DFT results

reaction Al(acac)(CH3)2* → Al(acac)(CH3)* + CH3* on Mo(321), acac: acetylacetonate / harmonic transition-state theory on r2SCAN+rVV10//rev-vdW-DF2 (remark: the same calculation in rev-vdW-DF2 missed its lab check on barriers; a stray imaginary mode, so a lower structure may lie near; the barrier may be far too high, as the path may not begin at the reactant's lowest pose; no saddle was found on the path) / log10 of the forward rate constant in s⁻¹ at 200 °C 6.9 / log10 of the forward rate constant in s⁻¹ at 300 °C 8.0 / log10 of the forward rate constant in s⁻¹ at 400 °C 8.8 / common logarithm of the rate constant of the back reaction in s⁻¹ per site, at 300 °C and unit coverages 3.4 / log10 of the reaction probability per gas-surface collision at 300 °C 0.0
decomposition of surface-bound CHCCHCCCHCHO to surface-bound CHCCHCCCHCO and hydrogen adatom on Ru(10-11) / harmonic transition-state theory on r2SCAN+rVV10//rev-vdW-DF2 (remark: the same calculation in rev-vdW-DF2 missed its lab check on barriers) / log10 of the forward rate constant in s⁻¹ at 200 °C 13.0 / log10 of the forward rate constant in s⁻¹ at 300 °C 13.1 / log10 of the forward rate constant in s⁻¹ at 400 °C 13.1 / common logarithm of the rate constant of the back reaction in s⁻¹ per site, at 300 °C and unit coverages 6.2 / log10 of the reaction probability per gas-surface collision at 300 °C 0.0
decomposition of surface-bound N(CH$_{3}$)$_{2}$ to surface-bound CH$_{3}$NCH$_{2}$ and hydrogen adatom on Ir(111) / harmonic transition-state theory on RPBE//rev-vdW-DF2 / log10 of the forward rate constant in s⁻¹ at 200 °C 8.9 / log10 of the forward rate constant in s⁻¹ at 300 °C 9.6 / log10 of the forward rate constant in s⁻¹ at 400 °C 10.1 / common logarithm of the rate constant of the back reaction in s⁻¹ per site, at 300 °C and unit coverages 5.1
the reaction CHCHCHCHCH* → CHCHCH* + C2H2* on Cu(111) / harmonic transition-state theory on optB88-vdW//rev-vdW-DF2 (remark: the same calculation in rev-vdW-DF2 missed its lab check on barriers) / log10 of the forward rate constant in s⁻¹ at 200 °C -1.2 / log10 of the forward rate constant in s⁻¹ at 300 °C 1.3 / log10 of the forward rate constant in s⁻¹ at 400 °C 3.1 / common logarithm of the rate constant of the back reaction in s⁻¹ per site, at 300 °C and unit coverages 7.9
the reaction BC* → B* + C* on Si-terminated MnP-type RhSi(011) (axes b < a < c) / harmonic transition-state theory on r2SCAN+rVV10//rev-vdW-DF2 (remark: the same calculation in rev-vdW-DF2 missed its lab check on barriers; only an estimate, as no saddle converged) / log10 of the forward rate constant in s⁻¹ at 200 °C -9.5 / log10 of the forward rate constant in s⁻¹ at 300 °C -5.6 / log10 of the forward rate constant in s⁻¹ at 400 °C -2.8 / common logarithm of the rate constant of the back reaction in s⁻¹ per site, at 300 °C and unit coverages 4.5
reaction Rh(C2H4)2(Cp)* → Rh(cyclo[CCHCHCHCH])(C2H4)2* + H* on Rh(111) precovered with 5.1 H per nm², simulation cell of 1.57 nm² in the surface plane / harmonic transition-state theory on r2SCAN+rVV10//rev-vdW-DF2 (remark: the same calculation in rev-vdW-DF2 missed its lab check on clean surfaces' barriers; the slab's lower magnetic state isn't used; may be too fast, as any rise to the separated fragments isn't counted) / log10 of the forward rate constant in s⁻¹ at 200 °C 7.6 / log10 of the forward rate constant in s⁻¹ at 300 °C 8.6 / log10 of the forward rate constant in s⁻¹ at 400 °C 9.3
the reaction HCO* → CH* + O* on Si-terminated Mo3Si(110) / harmonic transition-state theory on rev-vdW-DF2 (remark: this method missed its lab check on barriers) / log10 of the forward rate constant in s⁻¹ at 200 °C 9.2 / log10 of the forward rate constant in s⁻¹ at 300 °C 9.9 / log10 of the forward rate constant in s⁻¹ at 400 °C 10.4 / common logarithm of the rate constant of the back reaction in s⁻¹ per site, at 300 °C and unit coverages 1.9
elementary step MoF$_{2}$* + H* → MoF* + HF* on β-Mo$_{2}$N(001) with mixed Mo/N termination / harmonic transition-state theory on optB88-vdW//rev-vdW-DF2 (remark: the same calculation in rev-vdW-DF2 missed its lab check on barriers) / log10 of the site-normalized forward rate constant in s⁻¹ at unit coverages, 200 °C -6.1 / log10 of the site-normalized forward rate constant in s⁻¹ at unit coverages, 300 °C -2.5 / log10 of the site-normalized forward rate constant in s⁻¹ at unit coverages, 400 °C 0.1 / common logarithm of the rate constant of the back reaction in s⁻¹ per site, at 300 °C and unit coverages 11.7
C$_{2}$H$_{5}$(a) → C$_{2}$H$_{4}$(a) + H(a) on the Al-terminated (001) face of θ-CuAl$_{2}$ / harmonic transition-state theory on RPBE//rev-vdW-DF2 / log10 of the forward rate constant in s⁻¹ at 200 °C -0.2 / log10 of the forward rate constant in s⁻¹ at 300 °C 2.1 / log10 of the forward rate constant in s⁻¹ at 400 °C 3.7 / common logarithm of the rate constant of the back reaction in s⁻¹ per site, at 300 °C and unit coverages 4.9
SiH$_{2}$N(CH$_{3}$)$_{2}$(a) → N(CH$_{3}$)$_{2}$(a) + SiH$_{2}$(a) at the Si-terminated NiSi$_{2}$(111) surface / harmonic transition-state theory on rev-vdW-DF2 (remark: this method missed its lab check on barriers) / log10 of the forward rate constant in s⁻¹ at 200 °C 10.6 / log10 of the forward rate constant in s⁻¹ at 300 °C 11.1 / log10 of the forward rate constant in s⁻¹ at 400 °C 11.5 / common logarithm of the rate constant of the back reaction in s⁻¹ per site, at 300 °C and unit coverages 9.5
reaction CH2C* → CH2* + C* on Si-terminated hexagonal MoSi2(10-11) / harmonic transition-state theory on RPBE//rev-vdW-DF2 (remark: no saddle was found on the path) / log10 of the forward rate constant in s⁻¹ at 200 °C -3.2 / log10 of the forward rate constant in s⁻¹ at 300 °C -0.3 / log10 of the forward rate constant in s⁻¹ at 400 °C 1.8 / common logarithm of the rate constant of the back reaction in s⁻¹ per site, at 300 °C and unit coverages -0.5
reaction cyclo[CCCCHCHCH]* → CCHCHCHCC* on Si-terminated tetragonal WSi2(112) / harmonic transition-state theory on optB88-vdW//rev-vdW-DF2 (remark: the same calculation in rev-vdW-DF2 missed its lab check on barriers; the barrier may be too low, as DFT didn't follow the whole path) / log10 of the forward rate constant in s⁻¹ at 200 °C -16.9 / log10 of the forward rate constant in s⁻¹ at 300 °C -11.5 / log10 of the forward rate constant in s⁻¹ at 400 °C -7.8 / log10(k$_{rev}$/s⁻¹) at 300 °C -4.0
the reaction Ti(cyclo[CCHCHCHCH])* → Ti* + cyclo[CCHCHCHCH]* on Si-terminated C54-TiSi2(111) precovered with 8.8 Si per nm², 1.36 nm² cell / harmonic transition-state theory on r2SCAN+rVV10//rev-vdW-DF2 (remark: the same calculation in rev-vdW-DF2 missed its lab check on clean surfaces' barriers; the surface itself rearranges; the saddle is mainly another motion than the bond's breaking) / log10 of the forward rate constant in s⁻¹ at 200 °C -18.9 / log10 of the forward rate constant in s⁻¹ at 300 °C -13.2 / log10 of the forward rate constant in s⁻¹ at 400 °C -9.2 / common logarithm of the rate constant of the back reaction in s⁻¹ per site, at 300 °C and unit coverages 3.4
the reaction Ta(N(CH3)2)4(NH2)* → Ta(N(CH3)2)4(NH)* + H* on N-terminated ε-TaN(10-11) / harmonic transition-state theory on r2SCAN+rVV10//rev-vdW-DF2 (remark: the same calculation in rev-vdW-DF2 missed its lab check on barriers) / log10 of the forward rate constant in s⁻¹ at 200 °C 6.6 / log10 of the forward rate constant in s⁻¹ at 300 °C 7.7 / log10 of the forward rate constant in s⁻¹ at 400 °C 8.5 / common logarithm of the rate constant of the back reaction in s⁻¹ per site, at 300 °C and unit coverages -7.3
surface reaction HBr(ads) → Br(ads) + H(ads) on Al-terminated Al$_{3}$Ti(110) / harmonic transition-state theory on RPBE//rev-vdW-DF2 / log10 of the forward rate constant in s⁻¹ at 200 °C 11.0 / log10 of the forward rate constant in s⁻¹ at 300 °C 11.2 / log10 of the forward rate constant in s⁻¹ at 400 °C 11.3 / common logarithm of the rate constant of the back reaction in s⁻¹ per site, at 300 °C and unit coverages 1.7 / log10 of the reaction probability per gas-surface collision at 300 °C -3.1
surface reaction CH$_{2}$N(C)CHC(a) → CH$_{2}$NC(a) + CHC(a) over Ni-terminated Ni$_{2}$Si(100) (δ phase, axes b < a < c) / harmonic transition-state theory on RPBE//rev-vdW-DF2 / log10 of the forward rate constant in s⁻¹ at 200 °C 4.9 / log10 of the forward rate constant in s⁻¹ at 300 °C 6.4 / log10 of the forward rate constant in s⁻¹ at 400 °C 7.4 / common logarithm of the rate constant of the back reaction in s⁻¹ per site, at 300 °C and unit coverages -3.8
the reaction CH2C* → CHC* + H* on Ru/Si-terminated CsCl-type RuSi(110) / harmonic transition-state theory on rev-vdW-DF2 (remark: this method missed its lab check on barriers) / log10 of the forward rate constant in s⁻¹ at 200 °C -0.5 / log10 of the forward rate constant in s⁻¹ at 300 °C 2.0 / log10 of the forward rate constant in s⁻¹ at 400 °C 3.7 / common logarithm of the rate constant of the back reaction in s⁻¹ per site, at 300 °C and unit coverages 7.4
the reaction tmeda* + O* → CH3N(CH3)CH2CHN(CH3)CH3* + OH* on Ni(111), tmeda: tetramethylethylenediamine / harmonic transition-state theory on rev-vdW-DF2 (remark: this method missed its lab check on barriers) / log10 of the site-normalized forward rate constant in s⁻¹ at unit coverages, 200 °C -0.6 / log10 of the site-normalized forward rate constant in s⁻¹ at unit coverages, 300 °C 1.8 / log10 of the site-normalized forward rate constant in s⁻¹ at unit coverages, 400 °C 3.5 / common logarithm of the rate constant of the back reaction in s⁻¹ per site, at 300 °C and unit coverages 1.2
reaction Ti(N(CH3)2)2(NH)* → Ti(HN(CH3)2)(N(CH3)2)N* on N/Ti-terminated TiN(100) / harmonic transition-state theory on r2SCAN+rVV10//rev-vdW-DF2 (remark: the same calculation in rev-vdW-DF2 missed its lab check on barriers) / log10 of the forward rate constant in s⁻¹ at 200 °C -6.4 / log10 of the forward rate constant in s⁻¹ at 300 °C -3.0 / log10 of the forward rate constant in s⁻¹ at 400 °C -0.6 / log10(k$_{rev}$/s⁻¹) at 300 °C 7.1
the reaction Co(PF3)* → Co* + PF3* on Co/Si-terminated CoSi(100) precovered with 15.4 Si per nm², 1.17 nm² cell / harmonic transition-state theory on optB88-vdW//rev-vdW-DF2 (remark: the same calculation in rev-vdW-DF2 missed its lab check on clean surfaces' barriers; the surface itself rearranges; the layer rearranges into a higher form than its reference, and a lower one may exist; the barrier may be too high, as the path starts above the reactants' lowest state) / log10 of the forward rate constant in s⁻¹ at 200 °C 3.3 / log10 of the forward rate constant in s⁻¹ at 300 °C 5.1 / log10 of the forward rate constant in s⁻¹ at 400 °C 6.3 / common logarithm of the rate constant of the back reaction in s⁻¹ per site, at 300 °C and unit coverages 10.7
the reaction HfHNCl* → HfNCl* + H* on Hf/N-terminated HfN(100) / harmonic transition-state theory on r2SCAN+rVV10//rev-vdW-DF2 (remark: the same calculation in rev-vdW-DF2 missed its lab check on barriers; the program warned about an electronic state) / log10 of the forward rate constant in s⁻¹ at 200 °C 2.4 / log10 of the forward rate constant in s⁻¹ at 300 °C 4.4 / log10 of the forward rate constant in s⁻¹ at 400 °C 5.8 / common logarithm of the rate constant of the back reaction in s⁻¹ per site, at 300 °C and unit coverages 8.5
the reaction CH2NH* → CH2N* + H* on W(110) / harmonic transition-state theory on RPBE//rev-vdW-DF2 / log10 of the forward rate constant in s⁻¹ at 200 °C 3.7 / log10 of the forward rate constant in s⁻¹ at 300 °C 5.4 / log10 of the forward rate constant in s⁻¹ at 400 °C 6.6 / common logarithm of the rate constant of the back reaction in s⁻¹ per site, at 300 °C and unit coverages -1.1 / log10 of the reaction probability per gas-surface collision at 300 °C 0.0
the reaction SiCl3CH2CHCH2* → CH2CHCH2* + SiCl3* on Co/Si-terminated CoSi2(110) / harmonic transition-state theory on RPBE//rev-vdW-DF2 (remark: only an estimate, as no saddle converged) / log10 of the forward rate constant in s⁻¹ at 200 °C -1.6 / log10 of the forward rate constant in s⁻¹ at 300 °C 0.9 / log10 of the forward rate constant in s⁻¹ at 400 °C 2.6 / common logarithm of the rate constant of the back reaction in s⁻¹ per site, at 300 °C and unit coverages -2.0 / log10 of the reaction probability per gas-surface collision at 300 °C -18.7
CHCHCHCCH* → CHCHCCH* + CH* on the Ni/Si-terminated NiSi(010) surface (b < a < c) / harmonic transition-state theory on rev-vdW-DF2 (remark: this method missed its lab check on barriers) / log10 of the forward rate constant in s⁻¹ at 200 °C -1.0 / log10 of the forward rate constant in s⁻¹ at 300 °C 1.5 / log10 of the forward rate constant in s⁻¹ at 400 °C 3.2 / common logarithm of the rate constant of the back reaction in s⁻¹ per site, at 300 °C and unit coverages -1.4